{"compound": "rhombohedral Bi₂GeTe₄", "space_group": "R3̄m", "method": "G₀W₀@r2SCAN", "theoretical G₀W₀ quasiparticle band gap [eV]": 0.77, "experimental value": "band gap 0.19 eV (trigonal)"}